Q: What does r²SCAN give for MoPtNi4 (No. 216)?
A: The lattice parameter along the a axis is 6.572 Å.

Task: estimate the r²SCAN result for a Se atom occupying a Zn lattice site (6-fold site) in tetragonal dizinc titanate (site fraction 1/8).
Answer: lattice parameter along the a axis 6.060 Å, c-axis length 8.512 Å, average bond length at the dopant site (6 nearest neighbors) 2.350 Å and lattice volume change on a per-atom basis 3.579 %

Q: What does r²SCAN give for Hf2ZnC (P63/mmc)?
A: The lattice parameter along the a axis is 3.256 Å and the c-axis length is 14.22 Å.

Task: estimate the r²SCAN result for a C atom occupying a P lattice site (site 3 of 6) in In5Al2NP6 (No. 1) (site fraction 1/12).
Answer: lattice parameter along the a axis 3.880 Å, cell parameter along the b axis 8.847 Å, c-axis length 9.755 Å, average bond length at the dopant site (4 nearest neighbors) 2.071 Å and lattice volume change on a per-atom basis -3.841 %

Task: estimate the r²SCAN result for Mg6CuZn (No. 139).
Answer: lattice parameter along the a axis 4.506 Å, c-axis length 15.25 Å, ρ_calc 2.947 g cm⁻³, average nearest-neighbor distance 2.860 Å and shortest interatomic distance 2.761 Å

Q: What does r²SCAN give for Al substituting for Zn (site 1 of 2) in MgTiRh4Zn2 (P4/mmm) (1 in 8)?
A: The lattice parameter along the a axis is 4.269 Å, the c-axis length is 6.080 Å, the average bond length at the dopant site (8 nearest neighbors) is 2.583 Å and the lattice volume change on a per-atom basis is -0.037 %.

Task: estimate the r²SCAN result for a Ge atom occupying an As lattice site in InGaAsSb (No. 99) (site fraction 1/8).
Answer: lattice parameter along the a axis 3.850 Å, c-axis length 7.022 Å, average bond length at the dopant site (5 nearest neighbors) 2.705 Å and lattice volume change on a per-atom basis -0.092 %

Q: What does r²SCAN give for Si substituting for Ga in Zr2Pt2GaBi (I-42d) (1 in 4)?
A: The lattice parameter along the a axis is 6.354 Å, the c-axis length is 12.65 Å, the average bond length at the dopant site (4 nearest neighbors) is 2.606 Å and the lattice volume change on a per-atom basis is -0.333 %.